{"formula": "Al4N3P", "sg": "Cm", "case": "+0.75% shear strain between [010] and [100]", "xc": "GAM", "strain energy per atom [meV per atom]": 0.202, "shearing stress (τ) [GPa]": 0.675}
{"formula": "BaPb3S4", "sg": "Cmmm", "case": "+0.8% uniaxial strain along [010]", "xc": "DFT (PBEsol)", "remark": "without LO-TO splitting", "highest phonon wavenumber at q = 0 (without LO–TO splitting) [cm-1]": 247}
{"formula": "HfTaSi2O7", "sg": "C2", "xc": "DFT-LDA", "near-Fermi-level density of states (DOS, window half-width ≈ 0.4 eV) [states/eV per atom]": 0.264}
{"formula": "Rb2HgSe2", "sg": "I4/mmm", "xc": "r2SCAN meta-GGA", "calculated minimum vertical band gap [eV]": 2.065}
{"formula": "KTlBa2Br6", "sg": "R3", "xc": "PET-MAD-S 1.6 (machine-learned potential)", "formation energy per atom [eV/atom]": -2.2}
{"formula": "NbMo4", "sg": "Fmmm", "xc": "HSE12s", "near-Fermi-level density of states (DOS, window half-width ≈ 0.4 eV) [states/eV per atom]": 0.401}
{"formula": "Sr3ZnIn2", "sg": "P4/mmm", "xc": "DFT (PBEsol)", "c-axis resistivity–mean free path product [10⁻¹⁶ Ω m²]": 14.01}
{"formula": "Sn9Si", "sg": "R3m", "xc": "DFT-LDA", "remark": "without LO-TO splitting", "highest phonon wavenumber at q = 0 (without LO–TO splitting) [cm-1]": 332}
{"formula": "Sr2Li2SiGe", "sg": "P4mm", "xc": "HSE06 hybrid DFT", "remark": "without LO-TO splitting", "highest phonon wavenumber at q = 0 (without LO–TO splitting) [cm-1]": 366}
{"formula": "VWSi2C4", "sg": "P3m1", "xc": "MACE-MPA-0 (machine-learned potential)", "average volume per atom [Å^3/atom]": 11}
{"formula": "LaCo2Ge2", "sg": "I4/mmm", "xc": "MS-PBEl", "near-Fermi-level density of states (DOS, window half-width ≈ 0.4 eV) [states/eV per atom]": 0.690}
{"formula": "Ba5Se4Te", "sg": "I4/m", "xc": "r2SCAN meta-GGA", "lowest zone-center optical phonon frequency (negative if imaginary) [cm-1]": 55.20, "lattice thermal conductivity (κxx + κyy + κzz)/3 at 300 K [W/(m·K)]": 4.005, "phonon thermal conductivity κph in the plane normal to c at 300 K [W/(m·K)]": 3.981, "c-axis lattice thermal conductivity at 300 K [W/(m·K)]": 4.053, "average lattice thermal conductivity of the isotopically pure crystal at 300 K [W/(m·K)]": 4.056}
{"formula": "ZrRuFePb", "sg": "F-43m", "case": "on the lattice of ZrRuFeSn", "xc": "DFT (PBEsol)", "net spin moment [μ_B/atom]": 0.0}
{"formula": "NaGaSn", "sg": "P63/mmc", "xc": "HSE06 hybrid DFT", "calculated energy band gap [eV]": 0.4}
{"formula": "MgScNO", "sg": "Pmma", "xc": "r2SCAN+D3(BJ)-ATM", "remark": "without LO-TO splitting", "highest phonon wavenumber at q = 0 (without LO–TO splitting) [cm-1]": 590}
{"formula": "BeHgS2", "sg": "Cm", "case": "-0.75% biaxial strain in the (001) plane", "xc": "r2SCAN meta-GGA", "remark": "without LO-TO splitting", "highest phonon wavenumber at q = 0 (without LO–TO splitting) [cm-1]": 555}